Simulation summary

TASK on r²SCAN geometries run on cubic BN (F-43m) with Si on 6.25% of the N sites (5.3×10²¹ cm⁻³), periodic array of neutral dopants, at the undoped r2SCAN lattice, site symmetry -43m, no spin-orbit coupling (remark: not checked against measurements; another form is close in energy, and other methods may prefer it; its carriers are neither clearly free nor bound; the valence band edge is ill-defined) finished: computed centroid of the majority-spin Si p-derived in-gap level, measured from the valence band maximum = 1.28 eV, computed lower band edge of the majority-spin Si p defect band within the gap, above EV = 0.96 eV, computed top of the spin-majority Si p states within the gap relative to the valence band maximum = 1.62 eV, filling fraction of the majority-spin Si p impurity level within the gap = 100 %, share on Si of the majority-spin Si p level in the gap = 28 %